Hf2CoRh (Fm-3m) by r2SCAN -> formation energy per atom -0.62 eV atom⁻¹
C₇H₆N₄O₄ (P-1) by r2SCAN+rVV10 -> formation energy per atom -0.05 eV atom⁻¹
scandium zirconium phosphide ScZr₂P₃ (Pnma) by r2SCAN -> formation energy per atom -1.59 eV atom⁻¹
Ti3MoAl2 (P-3m1) by r2SCAN -> formation energy per atom -0.42 eV atom⁻¹
C₃H₃F₃NNaO₃S (Pnma) by r2SCAN+rVV10 -> formation energy per atom -1.06 eV atom⁻¹
silver lead bismuth selenide AgPbBiSe₃ (P2₁/m) by r2SCAN+rVV10 -> formation energy per atom -0.40 eV atom⁻¹
cesium thallium technetium bromide CsTlTcBr₆ (C2) by r2SCAN+rVV10 -> formation energy per atom -0.96 eV atom⁻¹
magnesium palladium arsenide Mg₅Pd₆As (Cmmm) by r2SCAN -> formation energy per atom -0.65 eV atom⁻¹